Within rev-vdW-DF2//r²SCAN+rVV10, TiCl4 adsorbed on methylated amorphous SiO2 (a model of SiOCH), with 2.8 Si-CH3 and 1.4 OH per nm² (1.45 nm² cell) (remark: not checked against measurements; one patch of a glass that a learned potential made; the slab may have a lower form) is found to have a ΔE_ads for the molecularly adsorbed state (negative = stable) of -0.43 eV.